We ran r2SCAN on Hf$_2$Ni$_9$Ge [R3m] and found that its volume is 12.3 Å3/atom. We ran r2SCAN on Ni$_3$Mo$_5$N$_8$ [P6$_3$/mmc] and found that its volume is 9.7 Å3/atom. We ran r2SCAN+U on La2MgNiO5 [P21/m] and found that its volume is 13.7 Å3/atom. When Ca2SnSiTe6 [C2/m] is calculated with r2SCAN, the ρ$_{calc}$ is 4.54 g/cm³, the formation energy ΔE$_{cp}$ relative to the most competing phases is 160 meV atom⁻¹ and the E$_{coh}$ per atom is 3.28 eV/atom. When Mn7W2N9 [C2] is calculated with r2SCAN, the ρ$_{calc}$ is 6.61 g/cm³, the formation energy ΔE$_{cp}$ relative to the most competing phases is 2 meV atom⁻¹, the E$_{coh}$ per atom is 5.14 eV/atom and the total density of states (TDOS) at E$_F$ is 0.18 per eV per atom. We ran HSE06 on MoSbO$_4$ [I4$_1$md] (remark: the magnetic order is undecided) and found that its maximum local magnetic moment is 1.60 μ_B and its saturation magnetization is 0.00 T. We ran r2SCAN+rVV10 on Sr$_2$NiN$_2$ [I4/mmm] and found that its enthalpy of formation is -0.77 eV/atom. When CaSn2Se4F2 [R-3m] is calculated with r2SCAN, the ρ$_{calc}$ is 5.03 g/cm³, the formation energy ΔE$_{cp}$ relative to the most competing phases is 36 meV atom⁻¹ and the E$_{coh}$ per atom is 3.94 eV/atom. We ran r2SCAN on Mn$_2$PdAl [I4/mmm] and found that its ρ$_{calc}$ is 6.78 g/cm³, its formation energy ΔE$_{cp}$ relative to the most competing phases is 111 meV atom⁻¹, its E$_{coh}$ per atom is 3.89 eV/atom and its total density of states (TDOS) at E$_F$ is 0.42 per eV per atom. We ran r2SCAN+U on Mo10O27 [P2/m] and found that its enthalpy of formation is -1.90 eV/atom. When NiWN$_2$ [P6$_3$/mmc] is calculated with r2SCAN, the magnetic moment is 0.00 μB/atom. When Nb$_3$V$_3$S$_8$ [Pmm2] is calculated with r2SCAN+rVV10, the magnetic moment is 0.00 μB/atom. We ran r2SCAN on Ir5Bi [P21/m] and found that its calculated bandgap is 0.00 eV. When KNiO$_2$ [C2/m] is calculated with r2SCAN (remark: the magnetic order is undecided), the magnetic energy difference ΔE = E$_{other}$ − E$_{FM}$ (lowest-energy other order) is 0.0 meV per magnetic atom. We ran HSE06 on rhombohedral BiAl₃O₆ [No. 148] and found that its calculated lowest direct bandgap is 4.65 eV. When cesium monosilicide (CsSi) [I4$_1$/acd] is calculated with SCAN, the ρ$_{calc}$ is 3.57 g/cm³. When Mn$_2$IrPd [P4/mmm] is calculated with r2SCAN, the modulus of rigidity is 89 GPa and the E is 228 GPa. We ran r2SCAN+rVV10 on SrGa5Sb3 [P-43m] and found that its magnetic moment is 0.00 μB/atom. When SbB$_2$CO$_6$ [P1] is calculated with r2SCAN+rVV10, the volume is 12.7 Å3/atom. When HfFe$_9$Ge$_4$Si$_2$Bi [R3m] is calculated with r2SCAN, the volume is 14.0 Å3/atom. We ran diffusion Monte Carlo on cohesion (with LDA's fixed nodes) on SbB$_2$O$_3$F$_3$ [P$\bar{1}$] and found that its DMC atomization energy per atom is 5.38 eV/atom. We ran r2SCAN+DMFT at 600 K with no U on the anions, paramagnetic on AgCu$_2$O$_4$ [I4$_1$/a] (double counting: following, bands: r2scan, kelvin: 600) and found that its band gap of the paramagnetic state from DMFT is 0.0 eV, its mass enhancement m*/m from DFT+DMFT is 1.04, its linear specific-heat coefficient γ (DMFT, per f.u.) is 12.3 mJ/(mol K²), its largest PM-state long-lived site magnetic moment along one axis calculated with DMFT is 0.08 μ_B and its largest DMFT instantaneous on-site magnetic moment (z component) is 0.76 μ_B. When Mn$_2$CoB [C2/m] is calculated with r2SCAN, the energy lowering from the most stable collinear to a spiral spin structure is 0.0 meV per magnetic atom, the spin-spiral rotation angle per unit length is 0 ° per nm and the spin-spiral turn angle between the closest neighbors that turn, measured from collinear alignment is 0.00 deg. When ZrCo$_3$Ga$_2$ [P$\bar{3}$m1] is calculated with r2SCAN, the volume is 13.2 Å3/atom.